DFT results

In the lab, Ni on ZrO2 shows a Schottky barrier for electrons of 3.2 eV (ALD film on (100) Si, internal photoemission). In the lab, Ni on ZrO2 (cubic) shows a Schottky barrier for holes of 3.76 eV (single crystal, (001) face, yttria-stabilised, about 0.5 monolayer Al at interface, XPS). Calculations on Fm-3m Ni(100) on P42/nmc ZrO2(001) with r²SCAN+rVV10 with HSE06 band edges (remark: this method failed a lab check: a barrier's change between two metals on one substrate) yield an electron injection barrier of 1.26 eV and a hole injection barrier of 4.43 eV.
With r²SCAN+rVV10 with HSE06 band edges, we obtain for P21/c TaON(11-1) on P21/c Ag2SiS3(001) a VBO (TaON relative to Ag₂SiS₃) of -1.14 eV and a CBO (TaON relative to Ag₂SiS₃) of -0.571 eV.
With r²SCAN, we obtain for AlWMn₂ (Fm3̄m, No. 225) a heat of formation of -0.08 eV atom⁻¹.
With r²SCAN, we obtain for a HfSi contact on BeTe(001) an interfacial energy of 1.35 J/m².
With r²SCAN+rVV10 with HSE06 band edges, we obtain for Fm-3m NaCl(100) on P42/nmc Zn3P2(001) a VBO (NaCl relative to Zn₃P₂) of -4.95 eV and a CBO (NaCl relative to Zn₃P₂) of 0.569 eV.
Calculations on HfPa₂SiN₂ (I4̄m2, No. 119) (treated as non-magnetic) with r²SCAN yield a mean atomic volume of 15.7 Å³ per atom.
With r²SCAN+rVV10, we obtain for a trigonal MgCl₂(0001)/rhombohedral B₆As(101̄1) stack, fit 3 a work of separation of 0.179 J/m², a shortest interatomic distance across the interface of 3.57 Å and an interfacial dipole energy of -0.137 eV.
Calculations on In₂MgF₄ (P4₂/mbc, No. 135) with r²SCAN+rVV10 yield a D_calc of 4.60 g/cc, an energy relative to the most stable decomposition products of 65 meV per atom and an atomization energy per atom of 4.20 eV atom⁻¹.
With r²SCAN with HSE06 band edges, we obtain for a Ho contact on CdSe(0001) (remark: this method failed a lab check: a barrier's change between two contacts on one III–V crystal; this method failed a lab check: a barrier's change between two nitrides or other such compounds on Si or Ge; 4f levels left out) an electron injection barrier of -0.647 eV and a hole injection barrier of 2.06 eV.
Calculations on a hexagonal BeO(101̄0)/trigonal Mg₃Sb₂(0001) stack, fit 2 with r²SCAN+rVV10 yield a work of separation of 1.02 J/m², a shortest interatomic distance across the interface of 2.07 Å and an interfacial dipole energy of 0.0327 eV.
Calculations on a film of Be₃Hf on a-HfO₂ with r²SCAN with HSE06 band edges (remark: a learned potential made the glass; doubtful) yield a hole injection barrier of 4.15 eV.
Calculations on the cubic La₂Zr₂O₇(110)/cubic MgSe₂(110) heterojunction with r²SCAN+rVV10 with HSE06 band edges yield a VBO (La₂Zr₂O₇ relative to MgSe₂) of -1.78 eV and a CBO (La₂Zr₂O₇ relative to MgSe₂) of 1.10 eV.
Calculations on WTi₂Hf (Fm3̄m, No. 225) with r²SCAN yield a total magnetic moment per atom of 0.47 μB/atom.
With r²SCAN, we obtain for IrNb on amorphous Al2O3 (remark: a learned potential made the glass) a work function Φ of the detached electrode of 3.83 eV and a work of separation with slabs frozen at the interface geometry of 2.78 J/m².
Calculations on the junction between In₀.₃₇₅Al₀.₁₈₇₅Ga₀.₄₃₇₅N and AlₓGa₁₋ₓN (x = 0.875) on a (0001) In₀.₀₆₂₅Ga₀.₉₃₇₅N substrate with HSE06 + spin-orbit coupling yield a CBO (Al₀.₈₇₅Ga₀.₁₂₅N relative to In₀.₃₇₅Al₀.₁₈₇₅Ga₀.₄₃₇₅N) of 1.87 eV, a computed band gap of In₀.₃₇₅Al₀.₁₈₇₅Ga₀.₄₃₇₅N of 2.20 eV and a computed band gap of Al₀.₈₇₅Ga₀.₁₂₅N of 4.66 eV.
Calculations on tetragonal Pd₄Se(100) deposited on rhombohedral InF₃(011̄2) with r²SCAN+rVV10 with HSE06 band edges (remark: this method failed a lab check: a barrier's change between two metals on one substrate) yield an electron injection barrier of 1.17 eV and a hole injection barrier of 5.27 eV.
With r²SCAN+rVV10, we obtain for a cubic TiN(100)/hexagonal Ti₃Al(0001) stack, fit 2 a work of separation of 2.72 J/m², a shortest interatomic distance across the interface of 2.09 Å and a contact potential difference of -1.53 eV.
Calculations on Fm-3m CaO(100) on I4/mmm La2O2Te(101) with r²SCAN+rVV10 with HSE06 band edges yield a VBO (CaO relative to La₂O₂Te) of -2.01 eV and a CBO (CaO relative to La₂O₂Te) of 0.687 eV.
With r²SCAN+rVV10, we obtain for P42/nmc HgI2(001) on Pm-3m CsPbF3(100) a work of separation of 0.157 J/m², a shortest interatomic distance across the interface of 3.33 Å and an interfacial dipole energy of 0.348 eV.
With r²SCAN+rVV10, we obtain for P42/mnm TaO2(100) on Fm-3m CaO(100) (remark: this method failed a lab check: work of separation) a work of separation of 0.350 J/m².
With r²SCAN+rVV10, we obtain for a tetragonal TaO₂(100)/hexagonal GaN(112̄0) stack a shortest interatomic distance across the interface of 1.85 Å and an interfacial dipole energy of 1.31 eV.
With r²SCAN+rVV10 with HSE06 band edges, we obtain for the rhombohedral CdCl₂(0001)/cubic ThO₂(111) heterojunction a VBO (CdCl₂ relative to ThO₂) of -2.18 eV and a CBO (CdCl₂ relative to ThO₂) of -3.35 eV.
With DD-r²SCANH with spin-orbit coupling, we obtain for Mg₃Cu₂S₄ (R3̄m, No. 166) a computed E_g of 3.29 eV.
With HSE06 with r²SCAN's spin-orbit shift, we obtain for the HfSSe/MoₓW₁₋ₓTe₂ (x = 0.25) vdW heterojunction (remark: unreliable, as it has next to no gap) a computed band gap of Mo₀.₂₅W₀.₇₅Te₂ of 1.22 eV and a computed band gap of HfSSe of 1.41 eV.